Calculated properties

SrRh2SiAs (I4mm), neutral H_i center, relative to the pure elements, supercell of 25 atoms by SevenNet-0 (machine-learned potential) -> energy of formation 0.03 eV